Ba4Mg2AsO5 (P1), well-separated dopants by LDA => computed maximum gap around the Fermi energy 1.169 eV, computed energy gap between occupied and unoccupied states 1.169 eV
BaTa2O6 (P4/mmm) by rSCAN => computed maximum gap around the Fermi energy 2.665 eV, computed energy gap between occupied and unoccupied states 2.665 eV; vs experimental value: BaTa2O6 (orthorhombic): band gap 4.1 eV